Computed values

Na2AgP2O7 [C2/c] by r2SCAN -> highest phonon frequency ω_max 1214 cm-1, ωLO,max at Γ 1205 cm-1, mean phonon frequency 441 cm-1, Debye temperature from the mean lattice vibrational frequency 846 K, largest frequency gap in the phonon band structure 153 cm-1, ZPE 82.0 meV per atom
CuFeV4O12 [C2] by r2SCAN+U -> copper phonon band centre 122 cm-1, iron phonon band centre 219 cm-1, vanadium phonon band centre 395 cm-1, oxygen phonon band centre 417 cm-1
Rb2Li5B7O14 [Ama2] by r2SCAN -> electron Fröhlich coupling constant 3.24, electron polaron binding energy Ep 201 meV, electron polaron effective mass 1.2 m_0, hole polaron coupling constant (Froehlich alpha) 14.5, effective LO phonon energy ħω_LO 59 meV
Ca2Sn3O8 [C2/m] by r2SCAN -> position of the strongest Raman peak 629 cm-1, Raman peak area percent (strongest line) 37, scattering efficiency per unit path length and solid angle of the strongest Raman peak 89 ×10⁻⁹ per cm per sr, differential Raman cross section per unit volume summed over all lines 240 ×10⁻⁹ per cm per sr, Tr(ε∞)/3 3.44
La3CuSiS7 [P63] by r2SCAN -> F_vib including zero-point energy at 50 K 39 meV per atom, F_vib including zero-point energy at 100 K 36 meV per atom, F_vib including zero-point energy at 200 K 20 meV per atom, F_vib including zero-point energy at 298 K -7 meV per atom, F_vib including zero-point energy at 600 K -129 meV per atom, F_vib including zero-point energy at 1000 K -349 meV per atom
Sc2TeSe2 [Immm], Sc 2p XPS peak, reference: scandium, in space group 194 by r2SCAN -> binding energy with respect to the top of the valence band 399.80 eV, ΔBE 1.50 eV, initial-state CLS 0.64 eV, screening contribution to the core-level shift 0.86 eV
MgTi2O2(PO4)2 [P21/c] by r2SCAN -> highest polar longitudinal optical phonon frequency 1219 cm-1
α-CoSO4, temp. 600 K by r2SCAN+U -> median mean free path (MFP) of heat-conducting phonons 6.7 nm, median vg (heat carriers) 3.1 km/s, median phonon scattering time for heat-carrying modes 2.0 ps